r²SCAN+rVV10 gives a C atom (in CH2O2; bonded to H and 2 O, and to Si of the surface) of reacted HCOOH (inserted into a surface Si-Si bond) on dimerized Si(100) (2×1) with a monolayer of F, one on each dimer atom (coverage 0.85 per nm²) (remark: other products may be lower) a C-H bond distance of 1.10 Å, a C-O bond length (min) of 1.41 Å, a maximum bond distance r_max(C–O) of 1.42 Å, a r(C_ads–Si_surf) of 1.93 Å and a height above the topmost non-hydrogen atom of the adsorbate-free surface of 0.0 Å.
r²SCAN+rVV10 gives a C atom (bonded to 3 H and C; one of 2 alike) of intact adsorbed acetylacetone (enol) on clean Si0.5Ge0.5(100)-p(2×2) with buckled dimers (coverage 0.82 per nm²) (remark: one random arrangement of the alloy) a C-H bond distance of 1.09 Å, an interatomic distance between bonded C atoms of 1.51 Å and a height above the topmost non-hydrogen atom of the adsorbate-free surface of 2.0 Å.
r²SCAN+rVV10 gives a C atom (bonded to 3 H and S) of intact adsorbed MeSH on distorted, bare (100) slab of cubic TaN (coverage 0.65 per nm²) (remark: the thin slab distorts; the surface is metastable, as it has a lower form) a C-H bond distance of 1.09 Å, a C-S bond distance of 1.81 Å and a height above the topmost non-hydrogen atom of the adsorbate-free surface of 2.6 Å.